Computed values

r2SCAN predicts that a (110)-oriented Ti3VFe4 surface [P4/mmm] (slab thickness = 4.1 Å) (remark: doubtful: it includes the strain energy of another functional's geometry) has a surface energy of 2.44 J m-2.
r2SCAN gives a (110)-oriented YPdGe2 surface [P21/m] (slab thickness = 8.6 Å) an average nearest-neighbor distance of 2.560 Å, an extent of the slab's atomic coordinates along the surface normal of 7.392 Å and a shortest interatomic distance of 2.411 Å.
r2SCAN predicts that a V_Zn^{0} center (site 1 of 5) in Ca2Zn7Ga [P-4m2] (supercell size: 30 atoms) has a density of states within about 0.4 eV of the Fermi energy of 0.401 states/eV per atom.
vdW-DF3-opt2 gives a Hg_Cd center (next to 3 S and 1 Te) in MgCd2STe2 [P3m1] (substituted fraction x = 1/8) an energy of substitution of 0.90 eV.
r2SCAN predicts that a (010)-oriented Ca2Zn3Al surface [Cm] (slab thickness = 8.9 Å) has a surface energy of 1.04 J m-2.
rev-vdW-DF2 predicts that Nb2W2S7Te [Cm] has a density of states within about 0.4 eV of the Fermi energy of 0.501 states/eV per atom.
HISS predicts that a sheet of Ta2Te3 [C2/m] (2 layers) has a work function Φ of 4.93 eV.
r2SCAN gives Sr2Ti2Bi2OF2 [Fmmm] a cell parameter a of 5.806 Å, a unit-cell parameter b of 5.807 Å and a c of 21.68 Å.
HSE06 gives a (001)-oriented A15 Mo surface (slab thickness = 8.1 Å) a work function Φ of 4.23 eV. In experiments on Mo (bcc, Im-3m), the work function is 4.53 eV (single crystal, (001) face).
r2SCAN gives a (110) film of Sn (about 8 Å thick, with Si for the outermost Sn) (remark: doubtful) a density of states within about 0.2 eV of the Fermi energy of 0.451 states/eV per atom.
r2SCAN+D3(BJ) predicts that CdSn3Zn2O6 [Cm] has a cell parameter a of 14.17 Å, a unit-cell parameter b of 5.406 Å and a c of 5.269 Å.
PBEsol predicts that a Mn_Fe center (next to 4 Co, 4 Fe and 4 Pd) in Fe5Co2Pd2Ni [P4/mmm] (with 20% manganese) has a density of states within about 0.4 eV of the Fermi energy of 0.902 states/eV per atom, a degree of spin polarisation around E_F of -35.80 %, a net μ_spin per cell of 19.07 μ_B and a largest local magnetic moment (spin contribution) of 3.313 μ_B.
r2SCAN predicts that a (100)-oriented film of BeTl2SiTe4 (thickness: approx. 8 Å, indexing: ordered cell, substitution: S for outermost Te) has an E_vac − E_VBM of 5.98 eV.
HSE06 gives the (010) surface of Mg5SSe4 [Immm] (5.4 Å film) an E_vac − E_VBM of 6.00 eV.
HSE12s predicts that a sheet of Pt4S3Se5 [Pm] (2 layers) has a computed band-gap energy of 1.18 eV.
HSE06 gives Cd6SnO8 [Fm-3m] a formation energy per atom of -1.20 eV/atom.